Formula; System; Functional; Remark; ¹⁷O quadrupole coupling constant (C_Q) [MHz]
non-crystalline InGaZnO4; "O atom (bonded to 1 In, 1 Ga and 1 Zn; to 1 In, 1 Ga and 2 Zn without the defect; 3.61 Å from the defect) at an O vacancy holding two H (charge 0; as one H on metal and a hydroxyl; the missing O was bonded to 3 In; nearest metals In at 2.0 Å, In at 2.1 Å, In at 2.3 Å, Zn at 3.0 Å and Zn at 3.2 Å)"; LAK on r²SCAN geometries; "such values missed their lab check; a learned potential made the glass; it may ionize in a larger cell; includes a lasting rearrangement of the glass"; 5.37